Q: What does LDA give for tetragonal AuInSn (I4mm) (remark: doubtful)?
A: The average electron speed at the Fermi level is 9.961 10⁵ m/s.

Task: estimate the HSE06@PBE result for a 2D sheet of Cd3ZnBr8.
Answer: calculated minimum direct band gap 4.688 eV